According to r²SCAN+rVV10 with HSE06 band edges, LaCuO₂(01-12)/AgScO₂(11-20) has a valence band discontinuity ΔE_v (positive if higher in LaCuO₂) of 0.09 eV and a conduction band discontinuity ΔE_c (positive if higher in LaCuO₂) of 0.39 eV. According to r²SCAN+rVV10 with HSE06 band edges, ScAuSn(100)/CaHI(001) has a valence band discontinuity ΔE_v (positive if higher in ScAuSn) of 3.30 eV and a conduction band discontinuity ΔE_c (positive if higher in ScAuSn) of -0.46 eV.